{"formula": "vapor-phase conversion of GaHF2 and SiH4 into GaH2F and SiH3F by exchange of ligands", "xc": "ωB97X-D3(BJ)", "d(Ga-F) for the reacting bond of reactant 1 [angstrom]": 1.74, "Ga–F Mayer bond order in the first reactant (reacting bond)": 1.01, "Ga Hirshfeld charge (first reactant) [e]": 0.68, "R_Si–H (reacting bond in reactant 2) [angstrom]": 1.48, "Si-H Mayer BO (reacting bond, reactant 2)": 0.96, "Hirshfeld charge on Si in the second reactant [e]": 0.29}